clean TiN(100) surface, tricarbonyl(1,3-cyclohexadiene)ruthenium adsorbed on a full inhibitor layer of trimethoxy(propyl)silane (bound by Si(nPr)(OMe)3 → SiC5H13O2* + CH3O*; 1.7 per nm²), 1.78 nm² cell by optB88-vdW//r2SCAN+rVV10 (remark: not checked against measurements) => molecular ΔE_ads (negative for binding) -0.72 eV
hydroxylated monoclinic HfO₂(1̄11) slab with a terminal OH density of 2.3 nm⁻² and a bridging OH density of 2.3 nm⁻², HfCl4 adsorbed on a full inhibitor layer of butanethiol (bound by BuSH + OH* → C4H9S* + H2O; 3.8 per nm²), less one molecule per cell,, 1.31 nm² cell by optB88-vdW//r2SCAN+rVV10 (remark: not checked against measurements) => molecular ΔE_ads (negative for binding) -1.85 eV
Ru (0001), bare, tetrakis(dimethylamido)hafnium adsorbed on a full inhibitor layer of 1-octanethiol (bound by OctSH → C8H17S* + ½ H2; 5.7 per nm²), 1.57 nm² cell by optB88-vdW//r2SCAN+rVV10 (remark: not checked against measurements) => molecular ΔE_ads (negative for binding) -0.70 eV